- ZnGa2STe2Se [P1], +1.6% biaxial strain in the (100) plane: DFT-r2SCAN volume 27.3 Å³ per atom